Pb segregated at the Σ9 (114)[1-10] symmetric tilt grain boundary in bcc Mo, 0.84 nm² per solute atom / r2SCAN (remark: not checked against measurements) / E_seg^FS (substitutional site in bulk Mo → as-cleaved surface site, negative = bound) -3.68 eV